First-principles data

## Cs3KRb2O6 (Imm2), +2.4% biaxial strain in the (001) plane, other dimensions held
r2SCAN meta-GGA results
hole mass (harmonic mean over directions): 2.436 m_e
energy relative to the unstrained cell: 4.190 meV/atom
mean in-plane stress, positive in tension: 1.315 GPa

## Ac₂SiI₂ (P3̄m1), biaxially strained by -2% in the (0001) plane
rMS-RPBEl results
hole mass (harmonic mean over directions): 0.408 m_e

## RbAgC2 (P42/mmc)
PBEsol+D3 results
hole mass (harmonic mean over directions): 2.166 m_e

## stannite-type Cu₂ZnGeS₄, under uniaxial strain of +3% in the [001] direction
DFT (PBEsol) results
hole mass (harmonic mean over directions): 0.236 m_e
median energy of the optical transitions: 3.931 eV
energy relative to the unstrained cell: 3.065 meV/atom
uniaxial stress, positive in tension: 1.884 GPa